Stillinger-Weber (force field) gives zinc-blende ZnS an energy relative to the wurtzite structure of 0.000 meV/atom. LDA gives LiBr (Pm-3m) an energy relative to the wurtzite structure of 244.8 meV/atom.